At the r²SCAN + T-matrix level, P on Ga's site in zinc-blende GaAs in F-43m (charge +2) (remark: not checked against measurements; the defect's scattering is probably a little low; a charged defect's resonance can depend on the cell's size) shows a lowest resonant phonon-scattering frequency (sharp or broad, from the scattering phase shifts) of 3.5 THz. At the PBEsol (partly with r²SCAN force constants) + T-matrix level, a Ga atom occupying a Si lattice site in 3C-SiC in F4̄3m, no. 216 (charge -1) (remark: not checked against measurements; the defect's scattering is probably a little low; a charged defect's resonance can depend on the cell's size) shows a lowest resonant phonon-scattering frequency (sharp or broad, from the scattering phase shifts) of 5.8 THz.